Computed values

Task: estimate the r2SCAN+rVV10 result for the reaction Hf* + 2 Al(C2H5)3(g) → [2 Al in Hf's place, with 2 C2H5 adsorbed]* + Hf(C2H5)4(g) at a top Hf atom (originally bonded to 6 O) on adsorbate-free m-HfO2(-111) (1.31 nm^2 surface supercell) (remark: not checked against measurements; a state may be metastable).
Answer: ΔE of the conversion reaction -0.88 eV

Q: What does r²SCAN give for an In atom (bonded to 5 O; to 6 O without the defect; 2.62 Å from the defect) at an O vacancy (charge +2; the missing O was bonded to 3 In and 1 Zn; nearest metals In at 2.4 Å, Zn at 2.5 Å, In at 2.6 Å, In at 2.6 Å and In at 3.4 Å) in amorphous InGaZnO_x (In/Ga/Zn molar ratio 2/1/1) (remark: such values missed their lab check, which had only other elements; a learned potential made the glass)?
A: The C_Q(¹¹⁵In) is 256 MHz and the EFG asymmetry parameter η is 0.67.

Task: estimate the B3LYP-D4/C-PCM result for the first transition state of Si-Ge bond breaking in the aqueous etching of SiGe by HF (modeled with the SiH(GeH3)(OH)-GeH3 cluster) (3 further explicit waters, etchant at 1 mol/L, associative path; at this point: Si-F forms and 2 H transfers).
Answer: Si–Ge_LG distance (LG: leaving group) 2.401 Å, absolute value of the imaginary frequency 542 1/cm, forming Si–F bond distance 1.992 Å and angle between the incoming and leaving groups at the reaction center 84 °

Task: estimate the rev-vdW-DF2 result for the band of the antisymmetric deformation of CH3 bonded to N (12 modes per cell) at the reacting site after the step N-H* + Hf(NMe2)4 → N-Hf(NMe2)3* + HNMe2 on AlN(10-10) surface with each top-layer Al capped by one NH2 and each top-layer N by one H (supercell cross-section 0.9 nm²) (remark: not checked against measurements; the product may have lower forms).
Answer: integrated IR absorption intensity per cell, polarised along the surface normal 12 km/mol

Task: estimate the RPBE + dilute-defect thermodynamics result for a Ca self-interstitial in calcium monosilicide (Cmcm, orthorhombic) (lowest-energy non-dumbbell interstitial found, in an open site) (remark: not checked against measurements).
Answer: E_f^eff (300 °C, stoichiometric) 3.74 eV, E_f^eff (300 °C, 0.2 at.% excess Ca) 2.51 eV and E_f^eff (300 °C, 0.2 at.% excess Si) 4.73 eV

Q: What does optB88-vdW//r2SCAN+rVV10 give for the reaction [C5H4N]* + MoO2Cl2 → Cl* + [C5H4N]MoO2Cl* at a full inhibitor layer of pyridine (bound by pyridine → C5H4N* + ½ H2; 4.7 per nm²), less one molecule per cell, on pristine W(110) (simulation cell cross-section 1.48 nm²) (remark: not checked against measurements; from a constrained structure, not a true saddle)?
A: The apparent activation energy relative to the separated reactants is -1.95 eV and the surface reaction barrier starting from the adsorbed state is 0.10 eV.

Task: estimate the LAK + defect scattering theory result for C at an interstitial site in zirconium disilicide (Cmcm, orthorhombic) (remark: not checked against measurements).
Answer: Δρ0,avg/c in the dilute limit 42.5 μΩ cm per at.%

Q: What does PBEsol ΔSCF on HSE06 geometries give for the mean line of the regular Ga atoms inside the β-Ga2O3 in a stack of amorphous-SiO2/β-Ga2O3(001) stack (remark: one small model of the interface)?
A: The difference of the Ga 2p binding energy from that of gaseous GaCl3 (the solid's counted from the valence band maximum of β-Ga2O3, and the gas's from the vacuum level) is -10.53 eV.